Simulation summary

Within r2SCAN+rVV10, LiAgBr2 (lithium silver bromide) (No. 115) is found to have an average volume of lithium atoms by Bader partitioning of 3.8 Å^3, an average volume of silver atoms by Bader partitioning of 24.8 Å^3 and an average volume of bromine atoms by Bader partitioning of 39.5 Å^3. Fr2HF (I41/amd) was studied in r2SCAN+rVV10, where its average volume of francium atoms by Bader partitioning equals 42.4 Å^3, its average volume of hydrogen atoms by Bader partitioning equals 17.4 Å^3 and its average volume of fluorine atoms by Bader partitioning equals 18.1 Å^3. the Hf-Cr-Co compound Hf2Cr3Co (No. 12) was studied in r2SCAN, where its average volume of hafnium atoms by Bader partitioning equals 15.1 Å^3, its average volume of chromium atoms by Bader partitioning equals 14.7 Å^3 and its average volume of cobalt atoms by Bader partitioning equals 16.7 Å^3. Within r2SCAN+rVV10, C10H12Br4CoN2 (No. 2) is found to have an average volume of nitrogen atoms by Bader partitioning of 13.4 Å^3, an average volume of hydrogen atoms by Bader partitioning of 5.5 Å^3, an average volume of cobalt atoms by Bader partitioning of 13.8 Å^3, an average volume of carbon atoms by Bader partitioning of 11.1 Å^3 and an average volume of bromine atoms by Bader partitioning of 40.1 Å^3. Within r2SCAN, Ce2TcNi3Si4 (cerium technetium nickel silicide) (No. 115) is found to have an average volume of cerium atoms by Bader partitioning of 18.7 Å^3, an average volume of technetium atoms by Bader partitioning of 18.5 Å^3, an average volume of nickel atoms by Bader partitioning of 14.4 Å^3 and an average volume of silicon atoms by Bader partitioning of 14.7 Å^3. the Sr-Ca-La compound SrCa4La (No. 123) was studied in r2SCAN, where its average volume of strontium atoms by Bader partitioning equals 35.8 Å^3, its average volume of calcium atoms by Bader partitioning equals 39.1 Å^3 and its average volume of lanthanum atoms by Bader partitioning equals 74.9 Å^3. the Sr-Pd-Ag-Ga compound Sr2PdAg3Ga4 (No. 115) was studied in r2SCAN, where its average volume of strontium atoms by Bader partitioning equals 19.4 Å^3, its average volume of palladium atoms by Bader partitioning equals 23.4 Å^3, its average volume of silver atoms by Bader partitioning equals 24.1 Å^3 and its average volume of gallium atoms by Bader partitioning equals 19.8 Å^3. the Ca-Pd-Ga compound Ca5PdGa2 (No. 140) was studied in r2SCAN, where its average volume of calcium atoms by Bader partitioning equals 17.3 Å^3, its average volume of palladium atoms by Bader partitioning equals 55.6 Å^3 and its average volume of gallium atoms by Bader partitioning equals 40.9 Å^3. Within r2SCAN, Ti2Ta5Nb (I4/mmm) is found to have an average volume of titanium atoms by Bader partitioning of 11.5 Å^3, an average volume of tantalum atoms by Bader partitioning of 20.4 Å^3 and an average volume of niobium atoms by Bader partitioning of 17.7 Å^3. Within r2SCAN, ordered BaSn0.5Ge0.5 (No. 11) is found to have an average volume of barium atoms by Bader partitioning of 32.2 Å^3, an average volume of tin atoms by Bader partitioning of 43.2 Å^3 and an average volume of germanium atoms by Bader partitioning of 38.6 Å^3. Within r2SCAN, Co4Si (cobalt silicide) (No. 2) is found to have an average volume of cobalt atoms by Bader partitioning of 10.4 Å^3 and an average volume of silicon atoms by Bader partitioning of 11.5 Å^3. Within r2SCAN, Pt3CuB (platinum copper boride) (No. 166) is found to have an average volume of platinum atoms by Bader partitioning of 17.0 Å^3, an average volume of copper atoms by Bader partitioning of 12.4 Å^3 and an average volume of boron atoms by Bader partitioning of 5.7 Å^3. FePaOsO6 (C2/c) was studied in r2SCAN+U, where its average volume of iron atoms by Bader partitioning equals 10.3 Å^3, its average volume of protactinium atoms by Bader partitioning equals 15.8 Å^3, its average volume of osmium atoms by Bader partitioning equals 10.9 Å^3 and its average volume of oxygen atoms by Bader partitioning equals 12.5 Å^3. Within r2SCAN, the Sr-Pt-Al compound Sr4Pt2Al3 (No. 12) is found to have an average volume of strontium atoms by Bader partitioning of 24.0 Å^3, an average volume of platinum atoms by Bader partitioning of 38.5 Å^3 and an average volume of aluminum atoms by Bader partitioning of 25.9 Å^3. Within r2SCAN, AgTaP2O6(P2O7) (P212121) is found to have an average volume of silver atoms by Bader partitioning of 19.6 Å^3, an average volume of tantalum atoms by Bader partitioning of 8.9 Å^3, an average volume of phosphorus atoms by Bader partitioning of 2.9 Å^3 and an average volume of oxygen atoms by Bader partitioning of 16.6 Å^3. ClI2Sc2 (No. 12) was studied in r2SCAN+rVV10, where its average volume of scandium atoms by Bader partitioning equals 16.7 Å^3, its average volume of iodine atoms by Bader partitioning equals 46.7 Å^3 and its average volume of chlorine atoms by Bader partitioning equals 29.5 Å^3. Within r2SCAN, the Y-Pd-Al compound Y3Pd4Al2 (No. 12) is found to have an average volume of yttrium atoms by Bader partitioning of 16.3 Å^3, an average volume of palladium atoms by Bader partitioning of 27.3 Å^3 and an average volume of aluminum atoms by Bader partitioning of 12.6 Å^3. the Sc-Hf-Zr compound ScHf4Zr4 (No. 139) was studied in r2SCAN, where its average volume of scandium atoms by Bader partitioning equals 13.7 Å^3, its average volume of hafnium atoms by Bader partitioning equals 24.8 Å^3 and its average volume of zirconium atoms by Bader partitioning equals 23.4 Å^3. the Ta-V-Cr compound TaV5Cr6 (No. 65) was studied in r2SCAN, where its average volume of tantalum atoms by Bader partitioning equals 16.8 Å^3, its average volume of vanadium atoms by Bader partitioning equals 11.6 Å^3 and its average volume of chromium atoms by Bader partitioning equals 14.0 Å^3. Within r2SCAN+rVV10, epsilon-GaTe (P-6m2) is found to have an average volume of gallium atoms by Bader partitioning of 20.0 Å^3 and an average volume of tellurium atoms by Bader partitioning of 40.7 Å^3. Rb2NaNp3O12 (rubidium sodium neptunium oxide) (No. 166) was studied in r2SCAN, where its average volume of rubidium atoms by Bader partitioning equals 31.4 Å^3, its average volume of sodium atoms by Bader partitioning equals 8.4 Å^3, its average volume of neptunium atoms by Bader partitioning equals 13.4 Å^3 and its average volume of oxygen atoms by Bader partitioning equals 17.3 Å^3. Within r2SCAN, Sc3Ni2Si3 (scandium nickel silicide) (No. 63) is found to have an average volume of scandium atoms by Bader partitioning of 11.0 Å^3, an average volume of nickel atoms by Bader partitioning of 16.1 Å^3 and an average volume of silicon atoms by Bader partitioning of 19.9 Å^3. CaCo12B6 (calcium cobalt boride) (No. 166) was studied in r2SCAN, where its average volume of calcium atoms by Bader partitioning equals 12.5 Å^3, its average volume of cobalt atoms by Bader partitioning equals 10.5 Å^3 and its average volume of boron atoms by Bader partitioning equals 8.0 Å^3. C6N6O3 (No. 176) was studied in r2SCAN+rVV10, where its average volume of carbon atoms by Bader partitioning equals 8.0 Å^3, its average volume of oxygen atoms by Bader partitioning equals 17.2 Å^3 and its average volume of nitrogen atoms by Bader partitioning equals 13.8 Å^3.